DFT results

## am-InGaZnO$_4$, hydroxyl's O at interstitial H (charge +1)
r²SCAN results
remark: such values missed their lab check; a learned potential made the glass; some sites aren't minima in HSE06; some sites include a lasting rearrangement of the glass
size of the quadrupole coupling C_Q of ¹⁷O (mean over the 4 sites where it's bonded to 2 In): 6.65 MHz
size of the quadrupole coupling C_Q of ¹⁷O (mean over the 7 sites where it's bonded to 2 In and 1 Ga): 5.37 MHz
size of the quadrupole coupling C_Q of ¹⁷O (mean over the 9 sites where it's bonded to 1 In and 1 Ga): 5.86 MHz

## Nb at the Σ3 (112)[1-10] symmetric tilt grain boundary in fcc Cu, one solute atom per 0.63 nm²
r²SCAN results
remark: only its sign was checked against measurements
Rice-Wang change in the work of separation per solute atom (negative if embrittling) (solute at its most stable site on either fracture surface): 0.24 eV
change in the work of separation per area (solute at its most stable site on either fracture surface): 0.06 J/m²

## elemental silicon-I, sulfur substitutional adjacent to a tin substitutional (S$_{Si}$–Sn$_{Si}$), charge +1, spin 1/2, about C3v symmetry, nucleus: Si with 4 Si at 2.36 Å, 5.85 Å from the atom with the most spin, mean of 3 alike
DD-PBE0 on HSE06 geometries results
remark: probably depends on the cell's size; the isotropic part lacks core polarization
isotropic ²⁹Si hyperfine coupling a: -13.6 MHz
axial ²⁹Si hyperfine coupling b (A∥ = a + 2b): -0.35 MHz

## formation of Ta(GeH$_2$CH$_3$)(CH$_3$)$_2$Cl$_2$ from Ta(CH$_3$)$_3$Cl$_2$ and GeH$_2$ via gas-phase insertion
ωB97X-D3(BJ) results
Ta-C distance (reacting bond in the first reactant): 2.14 Å
Ta-C Mayer bond order (reacting bond in the first reactant): 1.10
Hirshfeld charge on the Ta in the first reactant: 0.68 e

## HfO$_2$/SiO$_2$/Si$_{0.75}$Ge$_{0.25}$(001) (channel strained to Si), Si atom (bonded to 1 O at 1.63 Å, 1 C at 1.86 Å and 2 Ge at 2.37 Å; bonded to the added C; 0.4 Å into the Si0.75Ge0.25 from the Si0.75Ge0.25/SiO2 interface at the channel's lower face) at a Si dangling bond (backed by two Ge and one O) with added CH3 (charge 0; 1.1 Å into the amorphous SiO2 from the Si0.75Ge0.25/SiO2 interface at the channel's lower face) in a stack
HSE06 ΔSCF results
remark: atoms' shifts narrowly missed their lab check; one small model of the interface; the alloy is an ordered stand-in; the frozen core made Si's shifts 12% too large in test molecules
core-level Si 2p binding-energy shift (relative to the same atom without the defect): -0.09 eV

## clean CoSi$_2$(111) surface with Si–Co–Si trilayer termination, C atom (bonded to H, 2 C and Hf) of intact adsorbed HfCp(NMe2)3, surface coverage 0.91 nm⁻²
r²SCAN on r²SCAN+rVV10 geometries results
remark: partly dissociated, with a bond stretched by over 18%; the hole is probably overscreened in this small cell; a charge-transfer final state, so the main line may lie higher
Bader charge of C (with the core hole, counting its charge): -1.26 e
adsorbate's gain of Bader electrons with the core hole (which overstates the charge transfer): 0.65

## TMS-functionalized α-cristobalite SiO$_2$(101) with 2.4 O-TMS and 2.4 OH per nm², C atom (in a molecule with no bond to the surface; bonded to 3 H and O; one of 3 alike) of intact adsorbed SiPh(OMe)3, surface coverage 0.61 nm⁻²
r²SCAN ΔSCF on r²SCAN+rVV10 geometries results
remark: not checked against measurements; one of several forms of this termination
core-level C 1s binding-energy shift (relative to C bonded to 3 H and O in gaseous SiPh(OMe)3): -0.75 eV
initial-state part of the C 1s shift (relative to C bonded to 3 H and O in gaseous SiPh(OMe)3): 0.23 eV
final-state (screening) part of the C 1s shift (relative to C bonded to 3 H and O in gaseous SiPh(OMe)3): -0.98 eV

## bare (0001) facet of β-phase Si$_3$N$_4$, band of the antisymmetric deformation of CH3 bonded to N (4 modes per cell) at the reacting site after the step SiMe3(NMe2) → SiMe3* + NMe2*, lateral cell size 1.5 nm²
PBEsol results
remark: not checked against measurements; the product may have lower forms
infrared intensity (per cell, field normal to the surface): 22 km/mol

## w-aluminium nitride, aluminum vacancy defect adjacent to a nitrogen vacancy defect (v$_{Al}$–v$_{N}$), total spin moment of 1 μB in the +1 charge state and 0 μB in the 0 charge state, with a metastable structure in the 0 charge state
HSE06 results
remark: such values missed their lab check
emission width at 0 K (electron capture at charge +1): 0.57 eV

## InP (indium(III) phosphide) (space group F$\bar{4}$3m), P recoil, primary knock-on atom with 4 bonds to In, initial kinetic energy 10.9 eV, directed along [0.75 0.4 1], 54° from head-on with a bonded neighbor, aimed 1.4 Å wide of the P atom 3.9 Å ahead, one 144-atom simulation at 0 K
r²SCAN molecular dynamics results
remark: may be off, as a trajectory didn't conserve energy well
distance of the struck atom from its site (at 435.84 fs): 4.49 Å
distance of the struck atom from its site (at 654.97 fs): 4.49 Å
distance of the struck atom from its site (at 978.46 fs): 4.12 Å
distance of the struck atom from its site (at 1465.35 fs): 3.86 Å

## fluorinated m-ZrO$_2$(001) (7.5 bridging F nm⁻²), recoil ejection of ZrF2 from the surface, 13.88 eV recoil along the outward surface normal applied to ZrF$_2$ as a unit, bridging ligands included, 4 Zr-O and 2 F-Zr surface bonds, Zr 1.14 Å beneath the topmost atom, 1.07 nm² supercell, T = 0 K, single MD trajectory
r²SCAN molecular dynamics results
gain in potential energy (at 134.03 fs): 8.57 eV
gain in potential energy (at 167.03 fs): 9.12 eV
gain in potential energy (at 203.03 fs): 9.48 eV
gain in potential energy (at 242.03 fs): 9.31 eV

## alpha-quartz germanium oxide (space group P3$_1$21), silicon at the germanium position (Si$_{Ge}$), charge 0, C2 symmetry, local vibrational mode: the highest of 10
r²SCAN results
remark: its lab check passed, but had no case like this; may lie within the host's longitudinal optical band
isotope shift of the harmonic wavenumber (³⁰Si in place of ²⁸Si at the defect's Si): -8.1 cm-1

## intermediate in the gas-phase exchange of ligands between W(CH$_3$)Cl$_4$ and Al(CH$_3$)$_3$ to give W(CH$_3$)$_2$Cl$_3$ and Al(CH$_3$)$_2$Cl, multiplicity 2, with the old bond retained and the new bond formed
PW6B95-D3(BJ)//ωB97X-D3(BJ) results
remark: not checked against measurements; strong spin-orbit coupling is left out
enthalpy at 298 K relative to the separated reactants: -85.5 kJ/mol

## zincblende zinc(II) selenide, indium at the zinc position (In$_{Zn}$), charge +1, atom: Zn with 4 Se at 2.44 to 2.49 Å, 4.1 Å from the defect
PBEsol ΔSCF on r²SCAN geometries results
remark: such values missed their lab check, which had only other elements
core-level Zn 2p binding-energy shift (relative to the perfect crystal): 0.35 eV

## Al$_3$Ta (tantalum trialuminide) (space group I4/mmm), interstitial carbon atom adjacent to an aluminum vacancy defect (C$_{i}$–v$_{Al}$), D022-type structure, Al vacancy at 4d
RPBE results
remark: not checked against measurements
formation energy relative to that of C's most stable site (extreme Al-rich limit, where a native defect costs no energy): 1.27 eV
formation energy relative to that of C's most stable site (extreme Ta-rich limit, where a native defect costs no energy): 0.60 eV
formation energy relative to that of C's most stable site (chemical potentials midway between their two extremes): 0.94 eV

## anatase TiO2 with 1 In for Ti and 1 P for Ti in 16 formula units, lowest arrangement found, stress-free, space group Pm
r²SCAN+rVV10 results
remark: not checked against measurements
largest displacement of O from its ideal site: 0.62 Å